Simulation summary

| Compound | System | Theory | Remark | Activation barrier from the separately adsorbed reactants [eV] |
|---|---|---|---|---|
| surface reaction Ta(CH3)3Cl2* + H* ⟶ Ta(CH3)3Cl* + HCl* over Al-terminated Al3Ta(110) with 17.2 nm⁻² of preadsorbed H | 1.4 nm² of surface per periodic cell | rev-vdW-DF2 | this method missed its lab check on clean surfaces' barriers; the surface itself rearranges; the layer rearranges into a higher form than its reference, and a lower one may exist; the barrier may be too high, as the path starts above the reactants' lowest state; the search may have missed a lower arrangement of the layer; may include a further rebuilding of the surface; the path's real top is probably higher; a lower path may have been missed; only an estimate, as no saddle converged | 3.29 |